Task: estimate the r2SCAN+rVV10 result for Hf0.5Zr0.5O2 (polar orthorhombic, No. 29) doped with Mg and Ta on 6.25% and 12.5% of the cation sites respectively (zero external stress, random alloy modelled by one Hf13Zr13Ta4Mg2O64 SQS).
Answer: effective coordination of Mg atoms 6.2, mean bond distance of Mg to its bonded neighbours 2.146 Å, effective coordination of O atoms 3.3 and mean bond distance of O to its bonded neighbours 2.118 Å

Task: estimate the r2SCAN+rVV10 result for antipolar orthorhombic (Pbca) HfO2 with Mg on 3.12% of the cation sites and W on 3.12% of the cation sites (stress-free, one quasi-random Hf30MgWO64 cell).
Answer: effective coordination of Mg atoms 6.4, mean bond distance of Mg to its bonded neighbours 2.166 Å, effective coordination of Hf atoms 6.8, mean bond distance of Hf to its bonded neighbours 2.130 Å, effective coordination of W atoms 6.6 and mean bond distance of W to its bonded neighbours 1.982 Å

Q: What does r2SCAN+rVV10 give for layered hexagonal (held flat) AlN with Mg on 25% of the cation sites and Zr on 25% of the cation sites, with the dopants filling adjacent basal planes in turn (unstrained Al24Mg12Zr12N48 supercell)?
A: The effective coordination of Mg atoms is 4.4, the mean bond distance of Mg to its bonded neighbours is 2.091 Å, the effective coordination of Zr atoms is 4.7, the mean bond distance of Zr to its bonded neighbours is 2.090 Å, the effective coordination of Al atoms is 4.6 and the mean bond distance of Al to its bonded neighbours is 2.001 Å.

Q: What does r2SCAN+rVV10 give for tetragonal (P42/nmc) Hf0.75Zr0.25O2 with Mg on 6.25% of the cation sites and compensating vacancies on 3.12% of the O sites (stress-free, one quasi-random Hf23Zr7Mg2O62 cell) (remark: the tetragonal cell is distorted, and is tetragonal only on average)?
A: The effective coordination of Mg atoms is 5.0, the mean bond distance of Mg to its bonded neighbours is 2.052 Å, the effective coordination of Hf atoms is 6.6, the mean bond distance of Hf to its bonded neighbours is 2.127 Å, the effective coordination of Zr atoms is 7.0 and the mean bond distance of Zr to its bonded neighbours is 2.166 Å.

Task: estimate the r2SCAN+rVV10 result for polar orthorhombic (Pca21) Hf0.25Zr0.75O2 with Mg on 3.12% of the cation sites and compensating vacancies on 1.56% of the O sites (zero external stress, random alloy modelled by one Zr24Hf7MgO63 SQS).
Answer: effective coordination of Mg atoms 5.5, mean bond distance of Mg to its bonded neighbours 2.105 Å, effective coordination of Zr atoms 6.6, mean bond distance of Zr to its bonded neighbours 2.141 Å, effective coordination of Hf atoms 6.8 and mean bond distance of Hf to its bonded neighbours 2.133 Å